Ge2S3 (R-3); optB86b-vdW; ρ_calc 3.28 g cm⁻³; decomposition energy (negative if stable) 40 meV atom⁻¹
Hf₄SiN₃(101̄0) surface (P6₃/mmc); r²SCAN; work function Φ 2.96 eV
GaNaGeO₄ (R3); r²SCAN; EST(h⁺) 0.96 eV; single-particle level of the hole polaron measured from the VBM 2.38 eV
VTe (P4/nmm); r²SCAN+rVV10; ρ_calc 5.83 g cm⁻³; decomposition energy (negative if stable) 307 meV atom⁻¹; cohesive energy 4.05 eV per atom
Tm₂GeO₅ (C2/c); HSE06; ρ_calc 7.43 g cm⁻³; decomposition energy (negative if stable) -4 meV atom⁻¹
Sn₂Ca₂Li₂Te₅ (P3̄m1); r²SCAN; V/N 30.0 Å³/atom
BeP₂O₆ (C2/m); r²SCAN+rVV10; formation enthalpy -2.50 eV per atom
Ni₁₆Nb₆Ge₃As₄(213̄1) surface (R3̄m), treated as non-magnetic; r²SCAN; γ_surf 1.91 J/m²
La₁₅RbGe₆Te₁₂ (P3̄1m); r²SCAN; magnetic moment 0.00 μB per atom
YCr4Ga8 (I4/mmm); r²SCAN; maximum atomic magnetic moment μ_max 3.02 μ_B; volume magnetization μ0M 0.00 T; spin polarization ratio at the Fermi energy (absolute value) 0.00 %; E(lowest non-FM order) − E(FM) -288 meV per magnetic atom
Zn₂AuSc₃N (Fd3̄m); r²SCAN; G-modulus 64 GPa; modulus of elasticity in tension 162 GPa
Be₂Pt₃Th (P6/mmm); r²SCAN; formation enthalpy -1.00 eV per atom